First-principles data

Li2GeO3 [Cmc21], (100) surface, 4.8 Å film; PBEsol; IP 6.1 eV
AgSe(110) slab [F-43m], thickness t = 10.5 Å; revPBE+D3(BJ); workfunction 5.8 eV
α-elemental tantalum, neutral tantalum interstitial (Ta(i)), 32-atom supercell, elemental reference states; PBE; formation energy E_f 6.8 eV
TaWS2Se2 [P-6m2], neutral Se vacancy, 24-atom cell; PBE+D3(BJ) (remark: doubtful); density of states within about 0.4 eV of the Fermi energy 0.332 states/eV per atom
AlAs4GaIn2 [R3m], substitutional silicon impurity at the gallium site (Si(Ga)), 1-in-4 replacement; MACE-MPA-0+D3(BJ) (machine-learned potential); ΔE_sub 1.1 eV
NiFe [R-3m], (11-20) surface, 6.2 Å film; PBE (remark: doubtful: it includes the strain energy of another functional's geometry); surface energy σ 2.6 J m⁻²
gamma-copper monoiodide(110) slab, thickness t = 10.6 Å; r2SCAN; electron affinity (EA) 2.8 eV [measured: CuI (F-43m): electron affinity 3 eV]
Al2GaN4Y(010) slab [C2/m], thickness t = 6.1 Å; PBEsol (remark: doubtful: the cells may differ in a second way, such as a distortion that only some of them made, so their differences needn't come from the stated change); IP 3.8 eV
maslovite (BiPtTe); PBE; a-axis length 6.756 Å; density 11.45 g/cm^3; mean nearest-neighbour distance 2.784 Å; closest atom–atom distance 2.765 Å [measured: BiPtTe (maslovite, Pa-3): density 11.81 g/cm³ (calculated from X-ray cell)]
β-trisilicon tetranitride(0001) slab [P6_3/m], thickness t = 5.8 Å; PBEsol; surface energy σ 2.8 J m⁻² [measured: Si3N4 (phase not stated): mean surface energy 1.8 J/m² (clean powder)]
zinc gallium sulfide (ZnGa2S4) [R-3m], 2D sheet, 1 layer thick; revPBE+D3(BJ); electron affinity (EA) 3.8 eV
AgH8Li2N4Na [C2]; PBE; electron effective mass 0.74 m_0